First-principles data

[r2SCAN+rVV10] a-HfO2 (6.7 OH/nm²), reaction SiH3(nBu) → SiH2(nBu)* + H* (with one of the surface's OH pulled off it and onto the Si in the product's settled form, so that the unit has no bond to the surface; SiH3(nBu) = butylsilane), lateral cell area: 1.19 nm² (remark: not checked against measurements; a product has no bond to the surface, and might desorb; one patch of a glass that a learned potential made): ΔE, separated reactants → adsorbed products, annealed surface = -0.22 eV